Task: estimate the result of a mean-field microkinetic model on RPBE//rev-vdW-DF2 (worse than guessing on published processes) for thermal ALD of NiAl on Al-terminated NiAl(100) from Ni(tmeda)Cl2, then Al(CH3)2Cl, then H2 (doses: 10 Pa for 2 s then 100 Pa for 10 s then 100 Pa for 10 s, with 5 s purges, tmeda: tetramethylethylenediamine) (remark: this model missed its lab check; growth from the precursor alone may be false; the precursor already loosens a ligand as it lands; the model has no sink for the precursor's carbon, so any that stays limits growth; the precursor may be bound too weakly, as this method favours another spin; saturation is unsure, as dense layers rebuild the surface; self-limited growth, with solid C favoured; the amount may depend on the film's assumed reach).
Answer: net Al growth per cycle at 300 °C 19 atoms/nm² and net Ni growth per cycle at 300 °C 15 atoms/nm²

Task: estimate the result of a mean-field microkinetic model on optB88-vdW//rev-vdW-DF2 (worse than guessing on published processes) for thermal ALD of CuAl2 on Al/Cu-terminated θ-CuAl2(101) from Cu(hfac)(cod), then Al(CH3CH(CH2)CH3)3 (doses: 10 Pa for 2 s then 100 Pa for 10 s, with 5 s purges, cod: 1,5-cyclooctadiene, hfac: hexafluoroacetylacetonate) (remark: this model missed its lab check; the precursor already loosens a ligand as it lands; the model has no sink for the precursor's carbon, so any that stays limits growth; saturation is unsure, as dense layers rebuild the surface; no growth of CuAl2, with solid AlF3 favoured; that may be false, as this functional puts deposition too far uphill; the co-reactant alone keeps depositing its own metal).
Answer: net Al growth per cycle at 100 °C 0.00 atoms/nm² and net Cu growth per cycle at 100 °C 0.00 atoms/nm²